First-principles data

Q: What does HSE06-D3(BJ)//r2SCAN+rVV10 with a CCSD(T) cluster correction give for the etch step (*O)3SiF + H(g) → (*O)2SiF• + *OH (H• breaking the Si-O back bond, from the O side) on F-terminated α-cristobalite SiO₂(101) (4.9 F nm⁻²) (periodic slab with a lateral area of 1.63 nm²) (remark: this method missed its lab check on barriers; a lower path may exist; semilocal DFT tends to lower or remove radicals' barriers)?
A: The activation barrier relative to the adsorbed reactants is 2.01 eV, the ΔETS vs. isolated reactants is 1.99 eV, the back-reaction barrier is 0.71 eV and the effective barrier (largest energy rise from an earlier to a later state along the pathway) is 2.01 eV.